Calculated properties

Calculations on the orthorhombic Ce2CoCuGe4 (001) surface [Amm2, orthorhombic] with RPBE (remark: on the first side of (001), C next to Ge, O to Ce and Ge) yield a dissociative chemisorption energy of CO2 with fragments on neighbouring sites at the RPBE level of -0.47 eV. Calculations on the orthorhombic BaCuS3Y (130) surface [Cmcm, orthorhombic] with RPBE (remark: on (130), C next to Cu, O to Cu, S and Y) yield a dissociative chemisorption energy of CO2 with fragments on neighbouring sites at the RPBE level of 1.87 eV.